At the r2SCAN+rVV10 with HSE06 band edges level, an I dopant on a Se site (ISe) in barium diselenide [C2/c] (in the growth that favours it most) shows a defect formation energy at mid-gap of 1.05 eV. According to r²SCAN, the (10-10) face of NdCuIn [P-62m] (top layer half a layer of NdCuIn, then In) has a direction-averaged surface stress (tensile positive) of 0.9 N/m.